First-principles data

Cd₂Zn₂LaNaP₄ (space group No. 6) (+3% uniaxial strain along [010]) was studied in GGA-PBEsol, where its ΔE vs. the undeformed cell equals 5.909 meV per atom and its tension-positive uniaxial stress equals 3.107 GPa.